{"formula": "fluorinated (1̄11) facet of m-HfO₂ (θ_F = 18.3 nm⁻²)", "case": "surface Hf atom (bonded to 3 O and 4 F, and to I of the adsorbate; 2.3 Å below the adsorbate-free surface's top heavy atom) beside intact adsorbed HfI4, coverage 0.76 per nm²", "xc": "r²SCAN ΔSCF on r²SCAN+rVV10 geometries", "remark": "its lab check passed, but had no case like this; the surface is metastable, as it has a lower form; at best metastable, as a reacted form is lower; a bond of the surface opens; less sure for a transition metal in a compound", "initial-state term of ΔEB(Hf 4f7/2) relative to the substrate line [eV]": 0.89}